Task: estimate the HISS result for lanthanum-site carbon in hexagonal La$_{2}$O$_{3}$ in P$\bar{3}$m1, trigonal (μ$_{tot}$(q = -3) = 2 μB, μ$_{tot}$(q = -4) = 1 μB) (remark: the same atoms are lower as another defect; such values missed their lab check).
Answer: vertical optical ionization energy, electron to the conduction band, initial charge state -4 2.03 eV